La6YS8 [I4/mmm], neutral La-site vacancy, 30-atom cell / DFT-PBEsol (remark: doubtful) / density of states within about 0.4 eV of the Fermi energy 0.381 states/eV per atom
ZrNbSb [I4/mmm], (001) surface, 14.9 Å film / DFT-PBEsol / density of states within about 0.2 eV of the Fermi energy 0.632 states/eV per atom
Rh4Co5 [I4/mmm], Co-site Fe (next to 8 Co and 4 Rh), 1 in 15 / PET-OMat-S (machine-learned potential) / energy of substitution -0.08 eV
ordered In0.75Ga0.25As [P-4m2], neutral As self-interstitial, 32-atom cell / DFT-r2SCAN / maximum change in position of a host atom 1.274 Å
NiPdTi2 [Pm] / vdW-DF3-opt2 / density of states within about 0.4 eV of the Fermi energy 1.095 states/eV per atom
AgCu6 [I4/mmm], Ag-site In, 1 in 5 / SevenNet-0 (machine-learned potential) / energy of substitution -0.05 eV
ordered In0.5Ga0.5P0.75As0.25 [Fmm2], neutral As-site vacancy, 32-atom cell / DFT-r2SCAN / average displacement of first-nearest-neighbor atoms away from the defect site -0.145 Å / maximum change in position of a host atom 0.518 Å
CoTeS [P3m1], sheet, 1 layer / DFT-HSE06 (remark: doubtful: it includes the strain energy of another functional's geometry) / E_f -0.16 eV atom⁻¹
CdIn2O4 [I41/amd] / DFT-HSE06 / theoretical widest band gap in the vicinity of the Fermi level 2.542 eV / theoretical HOMO-LUMO energy gap ΔEHL 2.542 eV
NbMoCN [P-6m2], neutral C-on-N antisite defect, 32-atom cell, from the pure elements / DFT-r2SCAN / formation energy 1.53 eV
Ni6AuZn5 [P2/m], (001) slab, 6.2 Å film / DFT-r2SCAN / density of states within about 0.2 eV of the Fermi energy 0.776 states/eV per atom
LaPdMnGe2 [I-4m2], (100) slab, 6.4 Å film / HISS (remark: doubtful: it includes the strain energy of another functional's geometry) / E_surf 1.56 J/m^2